AM05 run on B1 baria finished: energy of formation = -2.65 eV/atom; vs experiment: formation enthalpy = -553.5 kJ/mol
r2SCAN run on IMoP (No. 186), two-dimensional crystal, number of layers: 1 (remark: doubtful: it includes the strain energy of another functional's geometry) finished: energy of formation = 0.08 eV/atom